Q: What does transition-state theory on r²SCAN+rVV10 (no better than guessing on published processes) give for the initial uptake of tricarbonyl(trimethylenemethane)ruthenium after the inhibitor butylphosphonic acid (100 Pa; a layer with a one-molecule gap in each cell wherever it stays) on pair of bare Ru(0001) and, as its reference, amorphous Al$_{2}$O$_{3}$ with 7.2 OH/nm² (precursor pressure at the surface 10 Pa) (remark: this method missed its lab check on sticking probabilities; first steps on ideal surfaces, not a film's selectivity; one patch of a glass that a learned potential made; the slab has a lower form; this approach missed its lab check on selectivity; uptake on Ru(0001) is rough)?
A: The lg of the substrate-to-substrate uptake rate ratio, Ru(0001) divided by Al$_{2}$O$_{3}$, T = 150 °C is -3.8.